r²SCAN+rVV10 gives the etch step (*C)2SiH2 + H(g) → (*C)SiH3 + *C• (H• breaking the Si-C back bond, from the Si side; once the site has reacted with 1 H2) on H/4H-SiC(0001) at a coverage of one H on every surface Si site (cell area 0.98 nm²) (remark: this method missed its lab check on barriers; a lower path may exist; on the hexagonally stacked one of this polytype's two terraces; semilocal DFT tends to lower or remove radicals' barriers) a forward barrier from the adsorbed state of 0.10 eV, a transition-state energy minus the sum of the isolated reactant energies of 0.02 eV and a ΔE‡_overall (maximum of Ej − Ei with state j after state i) of 0.10 eV.

optB88-vdW//rev-vdW-DF2 predicts that Rh(111) with adsorbed CH3CH2I (remark: the same calculation in rev-vdW-DF2 missed its lab check on binding energies) has a ΔG_ads (harmonic approximation, 200 °C, 10 Pa) of -0.11 eV, a ΔG_ads (harmonic approximation, 300 °C, 10 Pa) of 0.14 eV and a ΔG_ads (harmonic approximation, 400 °C, 10 Pa) of 0.38 eV.

ωB97X-D3(BJ) gives gaseous Ta(NEt)H3⁺ (doublet, cation of: (ethylimido)trihydridotantalum) a vibrational zero-point energy of 2.412 eV.

ωB97M-V//ωB97X-D3(BJ) predicts that the gas-phase dissociative electron attachment e⁻ + PCl2(OtBu) → PCl(OtBu) + Cl⁻ (remark: not checked against measurements) has a 0 K thermochemical threshold energy of -0.06 eV.

LAK on r²SCAN geometries gives an O atom (bonded to 3 In and 1 Ga; 3.42 Å from the defect) at an O vacancy holding one H (charge +1; as H on metal; the missing O was bonded to 2 In and 1 Ga; nearest metals Ga at 1.6 Å, In at 2.2 Å, In at 2.6 Å, In at 3.2 Å and In at 3.6 Å) in amorphous In-Ga-Zn oxide (In:Ga:Zn = 3:1:1) (remark: such values missed their lab check; a learned potential made the glass) a C_Q (e²qQ/h) of ¹⁷O of -1.72 MHz.

transition-state theory on rev-vdW-DF2//r²SCAN+rVV10 predicts that the reaction HfCl4 → HfCl4* (between the inhibitors) at a full inhibitor layer of (dimethylamino)trimethylsilane (bound by SiMe3(NMe2) → SiC3H9* + C2H6N*; 1.3 per nm²) on clean C54-TiSi2(001) surface (supercell area 1.57 nm², p_gas = 10 Pa) (remark: not checked against measurements; from a constrained structure, not a true saddle; the inhibitors move aside, over an unknown barrier; the slab has a lower form; the top may be a constrained point on the way into the layer; with estimated vibrations) has an Arrhenius parameter Ea for the rate constant from the adsorbed state at 250 °C of 0.05 eV, a log10[k(250 °C)/s⁻¹] for the adsorbed precursor state reacting of 13.0, a log10 of the reverse rate constant in s⁻¹ at 250 °C of -1.5 and a log10 of the reaction probability per impingement at T = 250 °C of -0.5.

RPBE//rev-vdW-DF2 gives the reaction (Cp)* → CHCHCHCHCH* on Si-terminated PtSi(011) (axes b < a < c) (remark: not checked against measurements) an energy of reaction with all species adsorbed separately of 0.26 eV.

DD-PBE0 gives substitutional N at the O site in a-InGaZnO with In:Ga:Zn = 2:1:1 (averaged over sites) (remark: a learned potential made the glass; not checked against measurements, and a related check on crystals missed; a single hole may be bound too weakly) a correlation energy U including structural relaxation of -0.06 eV.